DFT results

a-InGaZnO$_{4}$ at a low density of 5.53 g/cm³, Ga atom (bonded to 4 O at 1.79 to 1.92 Å), quenched sample no. 6, free of defects / HSE06 on r2SCAN geometries (remark: such values missed their lab check; a learned potential made the glass) / quadrupole coupling C_Q of ⁷¹Ga: -24.6 MHz
amorphous indium-zinc oxide (1:3 In:Zn), O atom (neighbours Zn at 1.88 Å (which has 4 O), Zn at 2.04 Å (4 O), In at 2.24 Å (6 O), In at 2.25 Å (5 O); 2.37 Å from the defect) at interstitial H (charge 0; as H on metal; nearest metals Zn at 1.8 Å, Zn at 2.0 Å, In at 2.3 Å, In at 3.0 Å and Zn at 3.1 Å) / LAK on r2SCAN geometries (remark: a learned potential made the glass; the structure isn't a minimum in HSE06; this form is never the stable one in HSE06) / isotropic ¹⁷O hyperfine coupling: -36.9 MHz / principal ¹⁷O hyperfine value (smallest in size): -23.7 MHz / principal ¹⁷O hyperfine value (middle in size): -24.0 MHz / principal ¹⁷O hyperfine value (largest in size): -63.0 MHz